First-principles data

According to RPBE//rev-vdW-DF2, the reaction Rh(cod)(Cp)* → Rh(cod)* + (Cp)* on Rh(111) precovered with 3.8 NH per nm² (1.57 nm² cell, cod: 1,5-cyclooctadiene) (remark: the clean surface's value is doubtful; only an estimate, as no saddle converged; it binds differently on the clean surface) has a TS energy shift, covered minus clean surface, gas-referenced of 0.64 eV.
According to rev-vdW-DF2, the reaction CO2* → CO* + O* on Ru(0001) precovered with 9.8 O per nm² (1.02 nm² cell) (remark: this method missed its lab check on clean surfaces' barriers; it binds differently on the clean surface) has a TS energy shift, covered minus clean surface, gas-referenced of 0.82 eV.
At the RPBE//rev-vdW-DF2 level, the surface reaction BH3(ads) + F(ads) → BH2(ads) + HF(ads) on Mo(110) bearing 10.7 preadsorbed F per nm² (surface cell area 1.12 nm²) (remark: the layer has a lower arrangement that the search missed; the layer rearranges into a higher form than its reference, and a lower one may exist) shows a TS energy shift, covered minus clean surface, gas-referenced of 0.82 eV.
At the RPBE//rev-vdW-DF2 level, the reaction Cu(hfac)2* → Cu(hfac)* + hfac* on Al-terminated θ-CuAl2(001) precovered with 2.7 C2H5 per nm² (1.83 nm² cell, hfac: hexafluoroacetylacetonate) (remark: the surface itself rearranges; DFT didn't follow the whole path; it binds differently on the clean surface) shows a TS energy shift, covered minus clean surface, gas-referenced of 1.67 eV.
At the r2SCAN+rVV10//rev-vdW-DF2 level, the reaction Ir(C2H4)* → Ir* + C2H4* on Ir(111) precovered with 3.9 CO per nm² (surface cell area 1.03 nm²) (remark: the same calculation in rev-vdW-DF2 missed its lab check on clean surfaces' barriers; the clean surface was searched harder than the layer; DFT didn't follow the whole path) shows a TS energy shift, covered minus clean surface, gas-referenced of 0.53 eV.
At the rev-vdW-DF2 level, the reaction Si3H8* → SiH3SiHSiH3* + H* on Si-terminated C54-TiSi2(111) precovered with 10.3 Cl per nm² (1.36 nm² cell) (remark: this method missed its lab check on clean surfaces' barriers; the layer has a lower arrangement that the search missed; the surface itself rearranges; counts from the reactant's rearranged layer; the top may be too high, as its layer is in a higher form than the reactant's; may include a further rebuilding of the surface; the clean surface was searched harder than the layer; it binds differently on the clean surface; the clean surface's value is doubtful) shows a TS energy shift, covered minus clean surface, gas-referenced of 2.31 eV.